DFT results

Task: estimate the PBEsol result for Al2Pd [Fm-3m] (+6.75% shear strain between [110] and [001]).
Answer: DOS near EF (about ±0.2 eV) 0.384 states/eV per atom, Fermi-surface average of vF 10.34 10⁵ m/s, strain energy per atom 8.867 meV per atom and shear stress 2.649 GPa

Task: estimate the r²SCAN+SOC result for CuIn4Ni [P4/mmm] (at 3 GPa).
Answer: DOS near EF (about ±0.2 eV) 0.330 states/eV per atom

Q: What does HSE06 give for PdSnS2 [R-3m]?
A: The DOS near EF (about ±0.2 eV) is 0.424 states/eV per atom and the Fermi-surface average of vF is 6.482 10⁵ m/s.

Q: What does LDA give for Zr2CS MAX phase [P63/mmc] (+3% biaxial strain in the (10-10) plane)?
A: The DOS near EF (about ±0.2 eV) is 0.209 states/eV per atom.

Task: estimate the PBEsol result for TiGe [Cmcm].
Answer: DOS near EF (about ±0.2 eV) 0.468 states/eV per atom and Fermi-surface average of vF 2.810 10⁵ m/s

Q: What does r²SCAN+SOC give for BaH6Ir [R-3m]?
A: The DOS near EF (about ±0.2 eV) is 0.131 states/eV per atom, the largest local magnetic moment (spin contribution) is 0.692 Bohr magnetons and the maximum absolute m_orb over all atomic sites is 0.734 Bohr magnetons.

Q: What does HSE12 give for I6PRb [C2/m]?
A: The DOS near EF (about ±0.2 eV) is 0.189 states/eV per atom.

Q: What does vdW-DF3-opt2 give for HfCu3S4 [I-42m]?
A: The DOS near EF (about ±0.2 eV) is 1.044 states/eV per atom.

Task: estimate the r2SCAN result for Al7Ir [Cmmm].
Answer: DOS near EF (about ±0.2 eV) 0.308 states/eV per atom, arithmetic mean of the Voigt and Reuss shear moduli 52.51 GPa, VRH Young's modulus 138.7 GPa, Poisson's ratio (Voigt–Reuss–Hill average) 0.321, longitudinal acoustic velocity (polycrystalline average) 6.135 km s⁻¹ and transverse elastic wave velocity in the polycrystal 3.152 km s⁻¹

Q: What does HSE06 give for Ag4EuSb2 [R-3m]?
A: The DOS near EF (about ±0.2 eV) is 0.110 states/eV per atom, the degree of spin polarisation around EF is 19.77 % and the largest local magnetic moment (spin contribution) is 7.000 Bohr magnetons.

Task: estimate the mBEEF result for PbGe3Si [Imm2] (+3% uniaxial strain along [010], other dimensions held).
Answer: DOS near EF (about ±0.2 eV) 0.075 states/eV per atom

Task: estimate the PBEsol result for Pb3Si2Sn3 [P3m1] (+1% biaxial strain in the (0001) plane).
Answer: DOS near EF (about ±0.2 eV) 0.217 states/eV per atom, strain energy per atom 1.396 meV per atom and average of the two in-plane principal stresses (tension taken as positive) 0.744 GPa

Task: estimate the r2SCAN result for CoWN2 [P63mc] (remark: not the ground state).
Answer: DOS near EF (about ±0.2 eV) 0.258 states/eV per atom, degree of spin polarisation around EF -46.16 % and largest local magnetic moment (spin contribution) 2.225 Bohr magnetons

Task: estimate the MS2 result for AgLaZn2 [F-43m] (on the lattice of ScAgZn2).
Answer: DOS near EF (about ±0.2 eV) 0.280 states/eV per atom and Fermi-surface average of vF 5.621 10⁵ m/s

Q: What does BLYP give for CoHf2IrSi4Zr2 [C222]?
A: The DOS near EF (about ±0.2 eV) is 0.683 states/eV per atom, the degree of spin polarisation around EF is -3.50 % and the largest local magnetic moment (spin contribution) is 0.844 Bohr magnetons.

Task: estimate the HSE06 result for SZr2 [P63/mmc].
Answer: DOS near EF (about ±0.2 eV) 0.305 states/eV per atom

Task: estimate the LDA result for ordered Sn0.375Ge0.625 [P-4m2] (+1.5% biaxial strain in the (110) plane).
Answer: DOS near EF (about ±0.2 eV) 0.087 states/eV per atom

Task: estimate the HISS result for Si2V2W [P4/mbm].
Answer: DOS near EF (about ±0.2 eV) 0.369 states/eV per atom

Q: What does LDA (VWN) give for YRh3Ga2 [P6/mmm] (remark: doubtful)?
A: The DOS near EF (about ±0.2 eV) is 0.570 states/eV per atom.

Q: What does optPBE-vdW give for 1T-niobium(IV) selenide (+0.75% uniaxial strain along [1-100])?
A: The DOS near EF (about ±0.2 eV) is 0.653 states/eV per atom, the Fermi-surface average of vF is 4.173 10⁵ m/s, the strain energy per atom is 0.362 meV per atom and the σ_uniaxial (tensile > 0) is 0.726 GPa.

Q: What does optB88-vdW give for HfSn2Te6 [P-3m1] (+2% biaxial strain in the (0001) plane)?
A: The DOS near EF (about ±0.2 eV) is 0.487 states/eV per atom, the strain energy per atom is 4.329 meV per atom and the average of the two in-plane principal stresses (tension taken as positive) is 0.901 GPa.

Q: What does WC give for Sr2Si3Al5 [P-4m2] (remark: doubtful)?
A: The DOS near EF (about ±0.2 eV) is 0.419 states/eV per atom.

Task: estimate the PBEsol result for Au2InSn [Pm].
Answer: DOS near EF (about ±0.2 eV) 0.336 states/eV per atom, Fermi-surface average of vF 10.21 10⁵ m/s, arithmetic mean of the Voigt and Reuss shear moduli 17.32 GPa, VRH Young's modulus 48.64 GPa, direction-averaged Drude plasma frequency 7.401 eV and ⟨ρλ⟩ (orientational average) 10.70 10⁻¹⁶ Ω m²

Task: estimate the PBEsol result for CuPt2W [Pmmm] (on the lattice of WRh2Cu).
Answer: DOS near EF (about ±0.2 eV) 0.739 states/eV per atom, Fermi-surface average of vF 3.999 10⁵ m/s, direction-averaged Drude plasma frequency 5.728 eV and ⟨ρλ⟩ (orientational average) 8.209 10⁻¹⁶ Ω m²